A neutral Bi vacancy in Sc4InBiN2 [P-6m2] (32-atom cell) was studied in r2SCAN+SOC, where its density of states N(E) averaged over approximately E_F ± 0.4 eV equals 0.489 states/eV per atom.
A Li substitutional on Ag (LiAg) (site 3 of 3) in AuAg₅In₂ [Pbam, orthorhombic] (substitution level 1/20) was studied in PBEsol, where its density of states N(E) averaged over approximately E_F ± 0.4 eV equals 0.286 states/eV per atom.
Within r²SCAN, a Si substitutional on Pt (SiPt) in damiaoite (PtIn₂) (6.25% Si doping) (remark: doubtful) is found to have a density of states N(E) averaged over approximately E_F ± 0.4 eV of 0.338 states/eV per atom.
A vanadium substitutional on Nb in Ti₂NbCo₃ [C2/c, monoclinic] (substitution level 1/4) was studied in HSE06, where its density of states N(E) averaged over approximately E_F ± 0.4 eV equals 0.329 states/eV per atom.
TaCrGa [C2/m, monoclinic] was studied in r2SCAN+rVV10, where its density of states N(E) averaged over approximately E_F ± 0.4 eV equals 0.664 states/eV per atom.
A Cd substitutional on Zn (CdZn) in antiperovskite Co₃ZnC (25% Cd doping) was studied in HSE06 (remark: doubtful: the cell isn't fully relaxed), where its density of states N(E) averaged over approximately E_F ± 0.4 eV equals 0.158 states/eV per atom, its spin polarisation near the Fermi level equals -18.65 %, its total magnetic moment per cell equals 22.68 Bohr magnetons and its maximum spin magnetic moment on a single atom equals 1.981 Bohr magnetons.
Rb₂WClI₄Br [I4mm, tetragonal] was studied in r²SCAN, where its density of states N(E) averaged over approximately E_F ± 0.4 eV equals 0.768 states/eV per atom.
Ca6O5F [C2/m] was studied in r2SCAN+D3(BJ), where its density of states N(E) averaged over approximately E_F ± 0.4 eV equals 0.176 states/eV per atom.